DFT results

1. tetragonal TcClF3 in P-4c2, #116: HSE06 computed band gap 3.02 eV
2. rhombohedral NaN3 in R-3m, #166: HSE06 computed band gap 5.48 eV
3. CsAu in Pm-3m: HSE06 computed band gap 1.07 eV [experiment: optical gap = 2.6 eV (CsCl type, 298 K)]
4. orthorhombic LiAsO3 in Pnna, #52: r²SCANh computed band gap 4.42 eV
5. RbKO in Pnma: DD-r²SCANH with spin-orbit coupling computed band gap 5.31 eV
6. rhombohedral LuScN2 in R-3m, #166: G0W0 with spin-orbit coupling computed band gap 0.89 eV
7. triclinic SbNH3Cl5 in P1, #1: HSE06 computed band gap 4.22 eV
8. tetragonal Cs2KLaF6 in I4/m, #87: HSE06 computed band gap 8.29 eV
9. orthorhombic Cs2PdP2 in Cmcm, #63: HSE06 computed band gap 1.50 eV
10. monoclinic Ba2GeSe4 in P21/m, #11: r²SCAN computed band gap 1.90 eV
11. orthorhombic NaSm(CO3)2 in Pmc21, #26: PBE0 (remark: 4f levels left out) computed band gap 7.40 eV
12. rhombohedral Ca2CrOsO6 in R-3, #148: r²SCAN computed band gap 0.92 eV
13. Be4CN4 in Cmcm: PBE computed band gap 3.43 eV
14. monoclinic CoF4 in P21/c, #14: r²SCANh computed band gap 2.00 eV
15. orthorhombic Lu2Se3 in Pnma, #62: HSE06 computed band gap 1.11 eV
16. rock-salt ZrS in Fm-3m: r²SCAN computed band gap 0.00 eV [experiment: band gap = 0 eV (NaCl type, a metal, no gap)]
17. tetragonal K2Ba2OTe2 in I4/mmm, #139: HSE06 computed band gap 2.58 eV
18. hexagonal LiV3O2N2 in P63/mmc, #194: r²SCAN computed band gap 0.00 eV
19. cubic Pb2VCl6 in Fm-3m, #225: PBE computed band gap 0.00 eV
20. NaSbO3 in Fddd: HSE06 computed band gap 4.28 eV [experiment: NaSbO3 (ilmenite, R-3): band gap = 3.6 eV]
21. rhombohedral BaCeAc3O7 in R3m, #160: HSE06 computed band gap 2.60 eV
22. monoclinic Cd2(CN2)F2 in C2/m, #12: HSE06 computed band gap 3.47 eV
23. CdI2-type VI2: r²SCAN computed band gap 2.20 eV
24. triclinic LiLu5Ti2O12 in P-1, #2: r²SCANh computed band gap 4.86 eV
25. triclinic NiNbF6 in P-1, #2: r²SCAN+U computed band gap 0.71 eV
26. hexagonal Ho3Mg3PdIn2H3 in P-62m, #189: r²SCAN (remark: 4f levels left out) computed band gap 0.00 eV
27. triclinic Na5LiSi2O7 in P1, #1: r²SCAN computed band gap 4.00 eV
28. CaBe(CO3)2 in C2: HSE06 computed band gap 7.23 eV
29. diaspore (AlO(OH)) in Pnma, #62: r²SCAN computed band gap 6.63 eV
30. orthorhombic GaCrO3 in Pnma, #62: r²SCAN+U computed band gap 2.46 eV
31. trigonal RbGeIO6 in P312, #149: HSE06 computed band gap 4.67 eV
32. orthorhombic LiGaTe2 in Pna21, #33: r²SCAN+rVV10 computed band gap 1.96 eV [experiment: LiGaTe2 (chalcopyrite, I-42d): band gap = 2.31 eV]